Calculated properties

## polar orthorhombic (Pca21) HfO₂ with La on 6.25% of the cation sites and compensating vacancies on 1.56% of the O sites, clamped to the polar phase's (111) plane at 0% biaxial strain, in its own lowest orientation, one quasi-random Hf30La2O63 cell
r2SCAN+rVV10 results
effective coordination number of La: 6.5
mean bond length of La: 2.389 Å
effective coordination number of Hf: 6.6
mean bond length of Hf: 2.130 Å
effective coordination number of O: 3.3
mean bond length of O: 2.135 Å

## monoclinic (P21/c) HfO2 with La on 12.5% of the cation sites and compensating vacancies on 3.12% of the O sites, with the dopants filling adjacent cation planes in turn, normal to the polar phase's a axis, stress-free, Hf28La4O62 cell
r2SCAN+rVV10 results
effective coordination number of La: 6.3
mean bond length of La: 2.405 Å
effective coordination number of Hf: 6.4
mean bond length of Hf: 2.119 Å
effective coordination number of O: 3.2
mean bond length of O: 2.133 Å

## monoclinic (P21/c) ZrO2 with La on 6.25% of the cation sites, Sc on 6.25% of the cation sites and compensating vacancies on 3.12% of the O sites, stress-free, one quasi-random Zr28La2Sc2O62 cell
r2SCAN+rVV10 results
effective coordination number of La: 7.0
mean bond length of La: 2.412 Å
effective coordination number of Zr: 6.5
mean bond length of Zr: 2.139 Å
effective coordination number of Sc: 5.7
mean bond length of Sc: 2.114 Å

## t-phase Hf₀.₅Zr₀.₅O₂ (P42/nmc) doped with 6.25% La (cation-site basis) and 3.12% H (anion-site basis), stress-free, one quasi-random Hf15Zr15La2O62H2 cell
r2SCAN+rVV10 results
effective coordination number of La: 7.7
mean bond length of La: 2.399 Å
effective coordination number of Hf: 6.3
mean bond length of Hf: 2.126 Å
effective coordination number of Zr: 6.8
mean bond length of Zr: 2.156 Å